Computed values

Crystal, Symmetry, Case, Functional, Remark, Result
Hf1 S6 Ti1 Zr1, #149, lattice parameters set to HfZrTiSe6 values, optB88-vdW, without LO-TO splitting, highest-frequency Γ mode without LO–TO splitting 307 cm-1
Hf2 N1 Tl1, #194, -, PET-OMat-S (machine-learned potential), -, single-crystal elastic constant C44 72.17 GPa; Poisson's ratio (Voigt–Reuss–Hill average) 0.288; longitudinal sound speed in the polycrystalline material 4.035 km/s; transverse sound velocity vt of the polycrystalline aggregate 2.200 km/s; Debye temperature from elastic constants 282.9 K
BaSnTe2, R-3m, -, PET-MAD-S 1.6 (machine-learned potential), -, bulk modulus 35 GPa
ordered Sc0.75Ga0.25N, #47, +1.6% (010) biaxial strain, GGA-PBEsol, -, mean atomic volume 11.0 Å³/atom